DFT results

Within r2SCAN meta-GGA, a Ga atom (bonded to 4 O; 3.26 Å from the defect) at interstitial H (charge -1; as a hydroxyl; nearest metals Zn at 2.4 Å, Zn at 2.5 Å, Zn at 2.7 Å, In at 3.2 Å and Ga at 3.3 Å) in amorphous InGaZnO4 of low density (5.53 g/cm³) (remark: not checked against measurements; a learned potential made the glass; it may ionize in a larger cell; metals trap two of the electrons, and in HSE06 such forms are almost never as stable as charge +1; includes a lasting rearrangement of the glass; without the cell's charged background, about 0.2 eV higher per unit of positive charge; with the core hole its sign may differ) is found to have an initial-state Ga 1s core-level binding energy shift relative to the Ga average in the defect-free film of -0.16 eV and an initial-state Ga 1s core-level binding energy shift relative to the same atom in the defect-free structure of -0.30 eV.